Computed values

crystal  symmetry  theory  result
IrK₃Cl₇  Cm  r2SCAN+rVV10  electron effective mass 16.00 m_e
WAmBaKO₆  F4̄3m  r2SCAN shifted to the HSE06 gap  α_direct at λ = 589 nm 0.00 per μm; theoretical maximum power conversion efficiency of a 0.5 μm thick solar cell from direct absorption 17.3 %